First-principles data

Q: What does PBEsol+D3(BJ) give for CsRb3AuICl2 (space group Pm)?
A: The theoretical band gap is 3.2 eV.

Task: estimate the r²SCAN result for Sc2RuAg2 (space group I4/mmm).
Answer: theoretical band gap 0.0 eV

Q: What does LAK give for Ti4CN3 (space group Pmmm) (on the lattice of Hf4CN3)?
A: The theoretical band gap is 0.0 eV.

Task: estimate the AM05 result for Zr2Co2Ag (space group Immm) (on the lattice of Zr2Co2Cu).
Answer: theoretical band gap 0.0 eV

Q: What does HSE give for ZnIn4As4S (space group R3m)?
A: The theoretical band gap is 0.5 eV.

Q: What does HSE give for Al4As3Bi (space group Amm2) (on the lattice of Ga4As3Bi)?
A: The theoretical band gap is 0.9 eV.

Task: estimate the GW (G0W0 from r2SCAN) result for calcium peroxide (CaO2) (space group C2/c) (-1.5% biaxial strain in the (001) plane).
Answer: theoretical band gap 6.3 eV

Task: estimate the PBEsol0 result for In5Al2As5P2 (space group R3m).
Answer: theoretical band gap 1.6 eV

Q: What does DSH give for Ba2CaMgZn2Se6 (space group C2/m)?
A: The theoretical band gap is 3.4 eV.

Task: estimate the r²SCAN result for GaAlAsSb (space group R3m) (+3% shear strain between [11-20] and [0001]) (remark: doubtful: the gap is so narrow that the bands may be crossed or inverted).
Answer: theoretical band gap 0.1 eV

Task: estimate the HSE06+D3 result for TlBiCl6 (space group P312) (on the lattice of InBiCl6).
Answer: theoretical band gap 3.0 eV

Q: What does r²SCAN give for Mg6Hf2ZrIn3 (space group C2/m) (at 2 GPa)?
A: The theoretical band gap is 0.0 eV.

Q: What does r2SCAN+SOC give for BeZnSi2Bi4 (space group I-4)?
A: The theoretical band gap is 0.0 eV.

Task: estimate the HSE result for Y3Sc2Ga2N7 (space group I4/mmm).
Answer: theoretical band gap 1.2 eV

Q: What does GGA-PBEsol give for Cd3HgS4 (space group Amm2)?
A: The theoretical band gap is 0.5 eV.

Q: What does HSE give for Zr2Ni2Sn (space group Cmmm) (+1.5% biaxial strain in the (010) plane)?
A: The theoretical band gap is 0.0 eV.

Task: estimate the HSE result for BaSrAg4Ge2Si2 (space group Amm2).
Answer: theoretical band gap 0.0 eV

Task: estimate the LAK result for lutetium monoxide (LuO) (space group P63/mmc) (on the lattice of ScO).
Answer: theoretical band gap 0.0 eV

Q: What does HSE give for K2Li4BiSb (space group Pmm2) (-2.25% uniaxial strain along [001], other dimensions held)?
A: The theoretical band gap is 1.2 eV.

Task: estimate the HSE result for MgZrAuZn (space group F-43m).
Answer: theoretical band gap 0.0 eV

Task: estimate the HSE result for Nb2W5 (space group R-3m) (+1% biaxial strain in the (0001) plane).
Answer: theoretical band gap 0.0 eV

Q: What does PBEsol0 give for LiRhS2 (space group P-3m1)?
A: The theoretical band gap is 2.7 eV.

Q: What does HISS give for GaPTe2Se2 (space group P1)?
A: The theoretical band gap is 1.7 eV.

Task: estimate the HSE12 result for Ca4TiSiO8 (space group Cmmm).
Answer: theoretical band gap 5.0 eV

Q: What does HSE give for YRuCu (space group Imma)?
A: The theoretical band gap is 0.0 eV.

As measured, CdS (F-43m) has a band gap of 2.41 eV (cubic).
Task: estimate the mBEEF result for zinc-blende CdS (space group F-43m).
Answer: theoretical band gap 1.8 eV

Task: estimate the LDA result for BiAlF6 (space group R-3) (on the lattice of BiGaF6).
Answer: theoretical band gap 5.4 eV

Task: estimate the LDA result for TlIn4I2Br3 (space group Imm2).
Answer: theoretical band gap 0.8 eV

Measurements on unstrained TaN (ε, hexagonal, P-62m) find a band gap of 0 eV (a metal, no gap).
Q: What does HSE give for TaN (space group P-62m) (-1.6% biaxial strain in the (0001) plane)?
A: The theoretical band gap is 0.0 eV.

Task: estimate the GW (G0W0 from r2SCAN) result for Ba4TeO3 (space group Pm-3m).
Answer: theoretical band gap 2.5 eV

Q: What does GGA-PBEsol give for Pb2CdS3 (space group Immm) (+3% biaxial strain in the (001) plane)?
A: The theoretical band gap is 0.4 eV.

Task: estimate the HLE17 result for hexagonal-diamond germanium (space group P63/mmc).
Answer: theoretical band gap 0.0 eV